Calculated properties

At the r2SCAN+rVV10//rev-vdW-DF2 level, splitting of chemisorbed or physisorbed CH₃NH₂ into CH₃* + NH₂* on aluminum-terminated θ-CuAl₂(001) (remark: not checked against measurements) shows a ΔE_r (each adsorbed species calculated separately) of -1.18 eV.

At the rev-vdW-DF2//r2SCAN+rVV10 level, the reaction N-H* + Hf(MeCp)2Me(OMe) → N-Hf(MeCp)2Me* + MeOH (with that N pulled off the surface, so that the unit has no bond to the surface; Hf(MeCp)2Me(OMe) = methoxo(methyl)bis(methylcyclopentadienyl)hafnium) on AlN(0001) with θ(NH₂) = 0.75 and θ(NH₃) = 0.25 per top-layer Al atom (1.00 nm² supercell) (remark: not checked against measurements; a product has no bond to the surface, and might desorb; the polar slab has an unscreened field) shows a ΔE_rxn (separated reactants → adsorbed products) of 1.16 eV, an energy of the separated products relative to the separated reactants of 1.64 eV and a reaction energy for desorption of the gaseous product of 0.48 eV.

According to rev-vdW-DF2, the dissociation of adsorbed CHNH into adsorbed HCN and H on Cu(111) (remark: not checked against measurements) has a ΔE_r (each adsorbed species calculated separately) of 0.31 eV.

At the RPBE//rev-vdW-DF2 level, the reaction Al(CH3)I* → Al(CH3)* + I* on Al-terminated γ-TiAl(110) (remark: this method puts whole depositions too far uphill) shows a ΔE_r (each adsorbed species calculated separately) of -0.03 eV.

According to r2SCAN+rVV10//rev-vdW-DF2, the dissociation of SiH₂Br* into SiHBr* and H* on the Si-terminated TiSi(210) surface (lattice parameters b < c < a) (remark: not checked against measurements) has a ΔE_r (each adsorbed species calculated separately) of 0.13 eV.

At the optB88-vdW//rev-vdW-DF2 level, the surface reaction H₂O_ads → OH_ads + H_ads on CoAl(110), Al/Co termination (remark: not checked against measurements) shows a ΔE_r (each adsorbed species calculated separately) of -1.13 eV.

At the RPBE//rev-vdW-DF2 level, the reaction cyclo[CCCCHCHCH]* → CCHCHCHCC* on Ir(211) (remark: not checked against measurements) shows a ΔE_r (each adsorbed species calculated separately) of 0.04 eV.

At the RPBE//rev-vdW-DF2 level, the transfer of N(CH₃)₂ from adsorbed Ta(N(CH₃)₂)(NH) onto the N-terminated ε-TaN(10-11) surface to leave adsorbed Ta(NH) (remark: this method puts whole depositions too far uphill) shows a ΔE_r (each adsorbed species calculated separately) of 0.05 eV.

At the r2SCAN+rVV10//rev-vdW-DF2 level, the Ti(NH₂)Cl₂*-to-Ti(HCl)(NH)Cl* step over the N/Ti-terminated TiN(100) facet (remark: this method puts whole depositions too far uphill) shows a ΔE_r (each adsorbed species calculated separately) of 2.51 eV.

At the optB88-vdW//rev-vdW-DF2 level, the CH₃CH(CH₃)NCH + O → CH₃CH(CH₃)NC + OH reaction with all species adsorbed on Ni(111) (remark: not checked against measurements) shows a ΔE_r (each adsorbed species calculated separately) of 0.00 eV.

At the RPBE//rev-vdW-DF2 level, the reaction Mo(C6H6)* → Mo(cyclo[CCHCHCHCHCH])* + H* on Mo(321) (remark: this method puts whole depositions too far uphill) shows a ΔE_r (each adsorbed species calculated separately) of -0.37 eV.

At the RPBE//rev-vdW-DF2 level, the reaction TiCp2* → Ti(cyclo[CCHCHCHCH])(Cp)* + H* on Si-terminated C54-TiSi2(111) (remark: this method puts whole depositions too far uphill) shows a ΔE_r (each adsorbed species calculated separately) of 0.01 eV.

At the RPBE//rev-vdW-DF2 level, the dissociation of adsorbed Ta(CH₃)₂Cl into adsorbed Ta(CH₃)Cl and CH₃ on the Si-terminated TaSi₂(10-12) surface (remark: this method puts whole depositions too far uphill; the surface itself rearranges) shows a ΔE_r (each adsorbed species calculated separately) of -0.69 eV.

At the r2SCAN+rVV10//rev-vdW-DF2 level, the dissociation of adsorbed CHCHCO into adsorbed CCHCO and H on Rh(111) (remark: not checked against measurements; the slab's lower magnetic state isn't used) shows a ΔE_r (each adsorbed species calculated separately) of -0.09 eV.

At the optB88-vdW//rev-vdW-DF2 level, the reaction cyclo[C(CHC)CCCHCH]* → cyclo[CCCCHCH]* + CHC* on Ru(10-15) (remark: not checked against measurements) shows a ΔE_r (each adsorbed species calculated separately) of 0.14 eV.

According to ωB97M-V//r2SCAN+rVV10, the reaction O-[C5H13O2Si]* + Hf(NMe2)4 → O-Hf(NMe2)3* + [C5H13O2Si]NMe2 (Hf(NMe2)4 = tetrakis(dimethylamido)hafnium) at a full inhibitor layer of trimethoxy(propyl)silane (bound by Si(nPr)(OMe)3 + H* → SiC5H13O2* + CH4O; 1.6 per nm²), less one molecule per cell, on OH-terminated amorphous Ta₂O₅ (4.7 OH nm⁻²) (1.27 nm² supercell) (remark: not checked against measurements; one patch of a glass that a learned potential made; other bonds change too; the slab has a lower form) has a ΔE_rxn (separated reactants → adsorbed products) of -0.37 eV and an energy of the separated products relative to the separated reactants of -1.55 eV.